Computed values

When the electron-induced heterolytic cleavage SnClBr → SnBr⁺ + Cl⁻ in the gas phase is calculated with PBE0-D3(BJ)//ωB97X-D3(BJ) (remark: not checked against measurements), the thermochemical threshold E$_{th}$(0 K) is 7.47 eV.
We ran r2SCAN ΔSCF on r2SCAN+rVV10 geometries on an O atom (in C6H18N3O3Zr; bonded to H and O; accepting an H bond from O, donating an H bond to O) of the adsorbed product of the step O-Zr(NMe2)3* + O3 → O-Zr(NMe2)2(NMeCH2-OOOH)* (earlier: Zr(NMe2)4 binds at O-H and loses NMe2 as HNMe2) on ($\bar{1}$11)-oriented monoclinic ZrO$_{2}$ after surface hydroxylation (4.5 × 10¹⁴ OH/cm² in bridging sites) (coverage 0.75 per nm²) (remark: its lab check passed, but had no case like this; the product may have lower forms) and found that its O 1s BE shift from the substrate line (initial-state part only) is 3.15 eV.
When Mo at the (11-24)[1-100] symmetric tilt grain boundary in hcp Ru (substituting on the most compressed Ru site, one solute atom per 0.65 nm²) is calculated with DFT-r2SCAN (remark: this method missed its lab check), the E$_{seg}$ relative to a substitutional site in bulk Ru (negative if bound) is -0.06 eV.
When a free-standing 0.62 nm thick (110) film of RuSi [Pm-3m] (3 atomic layers, 300 K, current along [001]) is calculated with PBEsol + non-self-consistent spin-orbit coupling on rescaled r2SCAN geometries (remark: not checked against measurements), the width-normalized ballistic conductance is 8.02 G₀/nm, the area-normalized ballistic conductance is 1.01 ×10¹⁵ S/m², the specific ballistic conductance (G/A) divided by its bulk value is 2.29 and the conductivity relative to bulk at the same constant relaxation time is 1.28.
We ran ωB97M-V//ωB97X-D3(BJ) on the gas-phase dissociation SnCl2(OtBu)⁻ → SnCl(OtBu)⁻ + Cl (remark: not checked against measurements) and found that its D(0 K) is 4.51 eV.
We ran r2SCAN ΔSCF on r2SCAN+rVV10 geometries on a surface Al atom (bonded to 3 N, and to Cl of the adsorbate; 0.1 Å below the adsorbate-free surface's top heavy atom) beside reacted SiH2Cl2 (split into ClH2Si (on Al and N) and Cl (on Al)) on AlN(10$\bar{1}$0) (clean surface) (coverage 1.08 per nm²) (remark: its lab check passed, but had no case like this; other products may be lower) and found that its ΔE$_{B}$(Al 2p3/2) relative to the substrate line is 0.47 eV, its Al 2p3/2 BE shift from the substrate line (initial-state part only) is 0.32 eV and its screening component of the substrate-referenced aluminum 2p3/2 binding-energy shift is 0.15 eV.
When tetraisopropoxohafnium adsorbed on bare C54-TiSi2(001) (1.57 nm² cell) is calculated with r2SCAN+rVV10 (remark: not checked against measurements; includes a rearrangement of the surface; the slab has a lower form), the energy of molecular adsorption, with negative values meaning bound is -4.17 eV.
When CH on Al$_{3}$Sc(111) with mixed Al/Sc termination (1.16 nm² cell) is calculated with RPBE//rev-vdW-DF2 (remark: not checked against measurements; lies above a mixture of thinner and denser layers in rev-vdW-DF2), the adlayer formation energy per adsorbate at 5.2/nm², with gaseous CH$_{4}$ and H$_{2}$ as reference states is 1.59 eV.